First-principles data

- ZnMnCs2F6 in No. 225, Al_Zn center, 1 out of 4: r2SCAN a-axis lattice constant 8.598 Å, mean distance between the dopant and its 6 nearest neighbours 1.844 Å, volume change per atom 2.221 %
- FeF3 in I41/amd, Mg substituting for Fe, 1 in 8: r2SCAN a-axis lattice constant 7.277 Å, c 10.32 Å, mean distance between the dopant and its 6 nearest neighbours 1.979 Å, volume change per atom -1.089 %
- Au5Ba2Ge3 in No. 115: r2SCAN a-axis lattice constant 4.741 Å, c 10.52 Å
- Al3CuY3 in No. 2, Si_Al center (next to 2 Al), 1 out of 12: r2SCAN a-axis lattice constant 4.398 Å, unit-cell parameter b 5.794 Å, c 13.55 Å, mean distance between the dopant and its 2 nearest neighbours 2.565 Å, volume change per atom -1.299 %
- AlZr6Mg in No. 123, In_Mg center, 1 out of 4: r2SCAN a-axis lattice constant 4.430 Å, c 8.834 Å, mean distance between the dopant and its 12 nearest neighbours 3.157 Å, volume change per atom -0.163 %
- Cu5Si2S7 in No. 1: r2SCAN a-axis lattice constant 5.279 Å, unit-cell parameter b 6.329 Å, c 8.127 Å
- MgCu2SiS4 in Pmn21, Ag substituting for Mg, 1 in 4: r2SCAN a-axis lattice constant 7.538 Å, unit-cell parameter b 6.408 Å, c 6.191 Å, mean distance between the dopant and its 4 nearest neighbours 2.524 Å, volume change per atom 0.313 %
- Al2In2AsSb3 in No. 5, Zn_In center, 1 out of 8: r2SCAN a-axis lattice constant 8.752 Å, unit-cell parameter b 12.46 Å, c 6.207 Å, mean distance between the dopant and its 4 nearest neighbours 2.603 Å, volume change per atom -1.463 %